{"compound": "bare α-quartz SiO2(0001), closed by siloxane bridges", "system": "reaction Hf(NEtMe)4 → Hf(NEtMe)3* + NEtMe* (dissociative adsorption), cell cross-section 1.44 nm² parallel to the surface", "method": "RPBE//r²SCAN+rVV10", "remark": "r2SCAN+rVV10 missed its lab check on barriers; may be largely strain", "ΔE‡ (from the adsorbed state) [eV]": 4.13, "transition state energy with respect to the isolated reactants [eV]": 4.68, "reverse barrier height E_b,rev [eV]": 0.14, "overall kinetic barrier (largest cumulative energy climb between any state and a later one) [eV]": 4.68}
{"compound": "fluorine incorporated interstitially at the coincidence phase boundary between Si-terminated, (111)-oriented CoSi₂ and (0001)-oriented titanium", "system": "Γ = 1/0.86 atoms/nm², 7:12 interface supercell, twisted by 10.9°, Ti lattice strained -2.2% and -2.2%", "method": "r2SCAN", "remark": "this method missed its lab check; an idealized interface, with no sites tried inside the Ti; the partner has distorted; the fracture surfaces are metastable; the host has moments that may be an artifact; the interface was relaxed in a higher electronic state; the conductor would break within itself first", "Rice-Wang embrittlement energy per solute atom, signed negative for embrittlers and positive for cohesion enhancers, solute ending up on the Ti fracture surface [eV]": -1.61, "change in work of separation per unit area (solute on the Ti fracture surface) [J/m²]": -0.30}
{"compound": "4H-SiC with SiO₂ films on its polar faces (model 3)", "system": "C dangling bond (backed by three Si, a C adatom on the hollow site) (charge +1; 0.3 Å into the amorphous SiO2 from the interface at the Si face (0001) of 4H-SiC; nearest its centre are C at 0.0 Å, Si at 2.0 Å and Si at 2.0 Å) in a stack", "method": "PBEsol on HSE06 geometries", "remark": "atoms' shifts narrowly missed their lab check; one small model of the interface", "defect-induced initial-state ΔE_B(C 1s) for one atom at a distance of 0.0 Å from the defect center [eV]": 2.71, "defect-induced Si 2p core-level binding energy shift (initial-state approximation, mean of 3 atoms at 2.0 Å from the defect centre) [eV]": 0.76, "defect-induced C 1s core-level binding energy shift (initial-state approximation, mean of 2 atoms at 2.5 Å from the defect centre) [eV]": 1.00, "defect-induced initial-state ΔE_B(C 1s) for one atom at a distance of 2.6 Å from the defect center [eV]": 0.93, "defect-induced initial-state ΔE_B(O 1s) for one atom at a distance of 3.2 Å from the defect center [eV]": 0.38, "defect-induced O 1s core-level binding energy shift (initial-state approximation, mean of 2 atoms at 3.3 Å from the defect centre) [eV]": 0.41}
{"compound": "Cd-substituted perovskite SrTiO₃ (1 Cd on Sr sites per 4 formula units)", "system": "stress-free, space group Cm, pseudocubic axes a ≤ b ≤ c, single domain at 0 K and fixed strain", "method": "r²SCAN+rVV10 with PBEsol's Born charges and ε∞", "remark": "this method missed its lab check; functionals disagree on how polar it is; the cell is polar, so this may be a frozen ferroelectric's response; omits the quantum motion that keeps real SrTiO3 non-polar", "dielectric constant along a between fields of ±1 MV/cm": 225, "induced polarization along the a axis at E = 1 MV/cm [μC/cm2]": 19.81, "energy storage density at 1 MV/cm along the a axis [J/cm³]": 5.60}
{"compound": "amorphous HfO₂ with 6.7 OH/nm²", "system": "bis(ethylcyclopentadienyl)ruthenium adsorbed on a full inhibitor layer of acetic acid (bound by AcOH + OH* → C2H3O2* + H2O; 6.7 per nm²), cell footprint 1.19 nm²", "method": "transition-state theory on optB88-vdW//r²SCAN+rVV10", "remark": "not checked against measurements; one patch of a glass that a learned potential made; with estimated vibrations", "Arrhenius E_a for molecular desorption at 250 °C [eV]": 0.84, "log10(k_des/s⁻¹) for molecular desorption at 150 °C": 8.2, "log10(k_des/s⁻¹) for molecular desorption at 250 °C": 10.2, "log10(k_des/s⁻¹) for molecular desorption at 350 °C": 11.5}
{"compound": "[Pt(H₂O)₄]²⁺ + NH₂OH ⇌ [Pt(NH₂OH)(H₂O)₃]²⁺ + H₂O in water", "system": "ligand, in any protonation state: hydroxylamine", "method": "LC-ωPBE-D3(BJ)/SMD//B3LYP-D4 with no outer waters", "remark": "the same calculation in ωB97M-V/SMD missed its lab check; the method's mean absolute error on like measurements is 8.8 log units", "log K for binding at 25 °C": 14.0}
{"compound": "Si(100)-(2×1), with one H on each dimer atom", "system": "Cl atom (in Cl2Si; bonded to Si; one of 2 alike) of reacted SiCl2 (inserted into a surface Si-Si bond), coverage 0.85 per nm²", "method": "r²SCAN on r²SCAN+rVV10 geometries", "remark": "other products may be lower", "net Bader charge of the chlorine atom in the ground state [e]": -0.75, "Q_Bader of Cl (final state, incl. core-hole charge) [e]": -0.03, "ΔN_Bader of the adsorbate (core-hole state minus ground state, overestimates charge transfer)": 0.59, "peak-to-peak variation of the initial-state chlorine 2p3/2 shift among like atoms [eV]": 0.18}
{"compound": "bare (100) face of W", "system": "one impact of a neutral 8 eV He atom, normal incidence, impact parameters 0.81 Å to top-layer W and 1.67 Å to W at depth 1.5 Å, slab at 0 K, depth measured from the topmost host atom, positive inward", "method": "r²SCAN molecular dynamics", "remark": "one trajectory, not a mean", "rise in potential energy 92.1 fs into the simulation [eV]": 0.22}
{"compound": "ring-C6 adsorbed on Ru(0001)", "system": "ring-C6: a ring of bare carbon atoms", "method": "optB88-vdW//rev-vdW-DF2", "remark": "the same calculation in rev-vdW-DF2 missed its lab check", "formation energy (reference species: CH₄(g), H₂(g)) [eV]": 9.79}
{"compound": "N_2O≡Si dangling bond near the Si(001)/Si₄O₅N₂ interface", "system": "4.1 Å into the amorphous Si4O5N2 from interface 1, total charge 0, reaction: Si-F + H2O → Si-OH + HF", "method": "r2SCAN", "remark": "one path at one site in one model; an end point may not be fully relaxed; the path dips below its end; the products have a lower arrangement; not checked against measurements", "back-reaction barrier, E_b,rev [eV]": 0.86, "ΔE_rxn [eV]": 0.87}
{"compound": "isolated Rh⁰–Lu⁰ atom pair", "system": "lowest-energy state found, zero impact parameter, as a function of c.m. collision energy", "method": "scalar-relativistic LDA", "remark": "not checked against measurements", "r_min(E = 1000 eV) [angstrom]": 0.708, "r_min(E = 3000 eV) [angstrom]": 0.524}
{"compound": "HfO₂/SiO₂/Si(001) stack with Al doping in the dielectric", "system": "Si atom (bonded to 4 Si at 2.33 to 2.37 Å; 1.8 Å into the Si from the Si/SiO2 interface at the channel's upper face) in a stack", "method": "HSE06 ΔSCF", "remark": "atoms' shifts narrowly missed their lab check; one small model of the interface; the frozen core made Si's shifts 12% too large in test molecules", "E_B − ⟨E_B⟩ for Si 2p (average taken inside the Si layer) [eV]": -0.24}
{"compound": "amorphous multicomponent oxide with In, Ga and Zn cations in a mole ratio of 1:3:2", "system": "Ga atom (bonded to 5 O; to 4 O without the defect; 3.90 Å from the defect) at an O vacancy holding one H (charge +1; as H on metal; the missing O was bonded to 3 Ga; nearest metals Ga at 1.7 Å, Ga at 2.0 Å, Ga at 2.2 Å, Ga at 3.5 Å and Ga at 3.5 Å)", "method": "LAK on r²SCAN geometries", "remark": "such values missed their lab check; a learned potential made the glass; the sign means little, as η is near 1", "C_Q(⁷¹Ga) [MHz]": 25.0}
{"compound": "hexagonal lanthanum oxide", "space_group": "P3̄m1", "system": "C_O center, charge -2, on the O site with 6 La at 2.73 Å, atom: O with 4 La at 2.33 to 2.39 Å, 3.2 Å from the defect", "method": "r2SCAN", "net Bader charge on O in the ground state [e]": -1.36, "Bader charge difference Δq of O (defective minus pristine crystal) [e]": 0.00}
{"compound": "amorphous In-Ga-Zn oxide (In:Ga:Zn = 1:3:6)", "system": "Ga atom (neighbours O at 1.85, 1.88 and 1.96 Å; H at 1.55 Å; nearest metal Zn at 2.75 Å; 1.55 Å from the defect) at an O vacancy holding two H (charge 0; as two H on metals; the missing O was bonded to 1 Ga and 3 Zn; nearest metals Zn at 2.0 Å, Zn at 2.1 Å, Ga at 2.6 Å, Zn at 2.8 Å and Zn at 3.3 Å)", "method": "HSE06 on r²SCAN geometries", "remark": "such values missed their lab check; a learned potential made the glass", "C_Q(⁷¹Ga) [MHz]": 31.5, "asymmetry parameter η of the electric field gradient tensor": 0.82}
{"compound": "P42/nmc Hf₀.₅Zr₀.₅O₂ containing 3.12 cation% Y, 3.12 cation% Gd and compensating vacancies on 1.56% of O sites", "system": "σ = 0, single SQS configuration, Hf₁₅Zr₁₅YGdO₆₃", "method": "r2SCAN", "remark": "not checked against measurements", "min(a_pc, b_pc, c_pc) [angstrom]": 5.095, "intermediate edge length of the pseudocubic cell [angstrom]": 5.104, "max(a_pc, b_pc, c_pc) [angstrom]": 5.195}
{"compound": "low-density amorphous InGaZnO₄ (5.53 g/cm³)", "system": "In atom (bonded to 5 O at 2.05 to 2.43 Å), sample 4, generated by quenching, no defect introduced", "method": "HSE06 on r²SCAN geometries", "remark": "such values missed their lab check, which had only other elements; a learned potential made the glass", "C_Q (e²qQ/h) of ¹¹⁵In [MHz]": -222}
{"compound": "In at the coincidence interface of Cu(111) with β-Si3N4(0001)", "system": "substituting on the most compressed Cu site, one solute atom per 0.50 nm², matched at 9:1 surface cells, rotated by 0°, Si3N4 strained by -0.3% and -0.3%", "method": "r2SCAN", "remark": "not checked against measurements; an idealized interface, with no sites tried inside the Si3N4", "segregation energy ΔE_seg from a bulk Cu substitutional site (negative if bound) [eV]": 0.08}
{"compound": "a-In₂O₃", "system": "In atom (with a share of the trapped electrons; neighbours O at 2.07, 2.12, 2.20, 2.39 and 2.51 Å; nearest metal In at 2.87 Å; 1.84 Å from the defect) at an O vacancy (charge 0; the missing O was bonded to 4 In; nearest metals In at 1.6 Å, In at 1.8 Å, In at 2.2 Å, In at 2.5 Å and In at 3.6 Å)", "method": "LAK ΔSCF on r²SCAN geometries", "remark": "not checked against measurements; a learned potential made the glass", "In 3d BE shift vs. mean In BE of the defect-free film [eV]": -0.29}
{"compound": "gaseous GaCl(NH2)⁺", "system": "cation of: amidochlorogallium", "method": "ωB97M-V//ωB97X-D3(BJ)", "ground-state spin multiplicity (2S + 1)": 1}
{"compound": "polar orthorhombic (Pca21) ZrO₂ with Ge on 6.25% of the cation sites", "system": "ε_xx = ε_yy = -2% referred to the polar phase's (001) plane, this phase's own lowest-energy orientation, one SQS realization, Zr₃₀Ge₂O₆₄", "method": "r²SCAN+rVV10", "average Bader charge of Ge [e]": 2.51, "average Bader charge of Zr [e]": 2.69, "average Bader charge of O [e]": -1.34}
{"compound": "niobium tin carbide MAX phase", "method": "r²SCAN + SOC + Boltzmann transport", "remark": "the same calculation in r2SCAN missed its lab check", "phonon-limited electrical resistivity along a at 373 K [μΩ-cm]": 19.0, "phonon-limited electrical resistivity along c at 373 K [μΩ-cm]": 42.9, "directionally averaged electron-phonon resistivity at 373 K [μΩ-cm]": 23.3}
{"compound": "LuSi (lutetium monosilicide)", "space_group": "Cmcm", "system": "single-crystalline, specularity parameter p = 0, average over crystal orientations", "method": "r²SCAN + a Boltzmann size-effect model", "remark": "not checked against measurements; its bulk resistivity comes from a calculation that missed its lab check", "ρ_film (5 nm, 295 K) [μΩ-cm]": 62.2, "ρ_film (10 nm, 295 K) [μΩ-cm]": 46.8, "ρ_film (20 nm, 295 K) [μΩ-cm]": 38.7, "ρ_film (50 nm, 295 K) [μΩ-cm]": 33.9}
{"compound": "HfZrO₄ (HZO)", "space_group": "Pc", "system": "Si_Hf-N_O, ordered phase of the alloy, minimum-energy defect configuration at each q", "method": "r2SCAN", "remark": "not checked against measurements", "relaxation volume of the defect with charge -1, electron chemical potential at the VBM [Å^3]": 8.4, "Ω_rel for q = -1 with E_F at the conduction-band minimum [Å^3]": 6.3, "gradient of formation energy against tensile biaxial strain, (001) plane, charge -1, p-type limit (E_F at VBM) [meV/%]": -142, "slope of defect formation energy vs. tensile strain, uniaxial stress along [100], charge -1, Fermi level at the valence band edge [meV/%]": -37}